Calculations on Ge on Ga's site in ZnGa2GeN4 in I-42m (in equilibrium with the phases into which the crystal would decompose) with r²SCAN with HSE06 band edges (remark: further charges may be stable) yield a formation energy with Fermi level in mid gap of -0.18 eV.

With r²SCAN with HSE06 band edges, we obtain for substitutional Hf on the Ti site (Hf_Ti) in tetragonal barium titanium oxide (in the growth that favours it most) (remark: By its imaginary polar vibration the perfect crystal would distort at 0 K, and these numbers are for the undistorted form) a formation energy with Fermi level in mid gap of 0.18 eV.

With r²SCAN with HSE06 band edges, we obtain for substitutional Cl on the O site (Cl_O) in monoclinic V₂Zn₄O₉ in P2₁ (site 2a at 0.01 0.18 0.08, in the growth that favours it most) (remark: further charges may be stable) a formation energy with Fermi level in mid gap of 0.65 eV.

Calculations on Tb on Cd's site in MgCdO2 in R-3m (in the growth that favours it most) with r²SCAN with HSE06 band edges (remark: further charges may be stable) yield a formation energy with Fermi level in mid gap of -0.54 eV.

Calculations on O vacancy in Ag2VO2(AsO4) in P-1 (site 2i at 0.4 0.62 0.31, in the growth that favours it most) with r²SCAN with HSE06 band edges (remark: further charges may be stable) yield a formation energy with Fermi level in mid gap of 0.70 eV.

With r²SCAN with HSE06 band edges, we obtain for a Ca antisite on the Al site (Ca_Al) in tetragonal Ca₃Al₂O₆ (tricalcium aluminate) in I4/mmm (in the growth that favours it most) a formation energy with Fermi level in mid gap of 1.44 eV.

Calculations on a Ge vacancy (V_Ge) in rhombohedral ordered GeTe₀.₈₇₅Se₀.₁₂₅ in R3m (site 9b at 0.16 0.84 0.83, in the growth that favours it most) with r²SCAN+rVV10 with HSE06 band edges yield a formation energy with Fermi level in mid gap of -0.57 eV.

Calculations on Mg on Ga's site in GaAl3N4 in Cm (in the growth that favours it most) with r²SCAN with HSE06 band edges (remark: further charges may be stable) yield a formation energy with Fermi level in mid gap of 0.66 eV.

With r²SCAN with HSE06 band edges, we obtain for substitutional K on the Ba site (K_Ba) in orthorhombic AuAgBa₄O₆ in Cmcm (site 8e at 0.35 0 0, in the growth that favours it most) (remark: further charges may be stable) a formation energy with Fermi level in mid gap of -0.36 eV.

With r²SCAN with HSE06 band edges, we obtain for substitutional Co on the Hf site (Co_Hf) in cubic HfCa₆O₈ in Fm-3m (in the growth that favours it most) (remark: further charges may be stable) a formation energy with Fermi level in mid gap of 0.47 eV.

With r²SCAN with HSE06 band edges, we obtain for substitutional Al on the Ge site (Al_Ge) in monoclinic ZrK₂Ge₂O₇ in C2/c (in the growth that favours it most) (remark: further charges may be stable) a formation energy with Fermi level in mid gap of 0.19 eV.

With r²SCAN with HSE06 band edges, we obtain for substitutional Ni on the Nb site (Ni_Nb) in orthorhombic KNb₃O₈ (potassium triniobate) in Cmcm (site 8f at 0 0.37 0.06, in the growth that favours it most) (remark: further charges may be stable) a formation energy with Fermi level in mid gap of 3.71 eV.